First-principles data

CsYI3 (P63/mmc)
functional: r²SCAN+rVV10
computed band gap: 0.0 eV

Ca3ZnN4 (P4/mmm)
functional: DFT-r2SCAN
computed band gap: 0.0 eV